First-principles data

| Compound | Symmetry | Method | Result |
|---|---|---|---|
| Fe5As | Cmmm | DFT-r2SCAN | mean Bader atomic volume of iron 11.5 Å^3; mean Bader atomic volume of arsenic 16.2 Å^3 |
| Ba6Te3SeS2 | C2/m | r2SCAN+rVV10 | atomic volume 38.2 A^3/atom |
| KSmP2S6 | P21 | DFT-r2SCAN | C46 2.0 GPa |
| Cu2Zn8Ga | C2/m | DFT-r2SCAN | mean Bader atomic volume of copper 14.3 Å^3; mean Bader atomic volume of zinc 14.4 Å^3; mean Bader atomic volume of gallium 17.4 Å^3 |